DFT results

| Crystal | Space group | System | Method | Remark | Result |
|---|---|---|---|---|---|
| tetragonal Mg₂SeTe | I-42d | substitutional aluminum impurity at the magnesium site (AlMg) | r²SCAN+rVV10 with HSE06 band edges | further charges may be stable | number of singly occupied orbitals in the +1 charge state 0.00; number of singly occupied orbitals in the 0 charge state 1 |
| monoclinic Al₉Co₂ | P2₁/c | dilute limit of Si doping | DFT (r2SCAN) | it replaces Al | solution enthalpy at the solid solubility limit 0.21 eV; ΔV -3.0 Å³ per solute atom |
| tetragonal CaGa₂N₂Sr(100) surface | P4mm | terminated by half a plane of SrGaN over CaGaN | DFT (r2SCAN) | - | surface energy γ 0.80 J m⁻² |
| rhombohedral BaGa₂Sr₂Zn₂ | R-3m | - | r²SCAN+rVV10 | - | single-layer strain on separation from the parent crystal 1.6 %; d_interlayer (bulk) 12.85 Å; shortest interlayer contact 4.58 Å |
| hexagonal MoS₂Se₂W | P-6m2 | substitutional fluorine impurity at the selenium site (FSe) | r²SCAN+rVV10 with HSE06 band edges | - | (1+/0) charge transition level above the VBM 0.88 eV; (1+/0) charge transition level below the CBM 0.37 eV |
| 8H-silicon carbide | P6₃mc | substitutional aluminum impurity at the carbon site (AlC), site 2b at 1/3 2/3 0.22 | hybrid DFT (HSE06) | further charges may be stable | (3+/2+) charge transition level above the VBM 0.59 eV; (3+/2+) charge transition level below the CBM 2.07 eV; (2+/1+) charge transition level above the VBM 0.92 eV; (2+/1+) charge transition level below the CBM 1.73 eV; (1+/0) charge transition level above the VBM 1.11 eV; (1+/0) charge transition level below the CBM 1.54 eV |
| Ag2ZnSiS4 | Pmn21 | S vacancy, site 2a at 0 0.39 0.85 | r²SCAN with HSE06 band edges | - | (2+/0) charge transition level above the VBM 0.41 eV; (2+/0) charge transition level below the CBM 2.13 eV; (0/1−) charge transition level above the VBM 2.14 eV; (0/1−) charge transition level below the CBM 0.40 eV; (1−/2−) charge transition level above the VBM 2.29 eV; (1−/2−) charge transition level below the CBM 0.25 eV |
| α-stannous oxide | P4/nmm | yttrium–potassium complex (YSn–KSn) | DFT (r2SCAN) | - | relative energy of the most stable configuration found at 4.94 Å separation (q = 0, closest pair set to zero) 0.08 eV |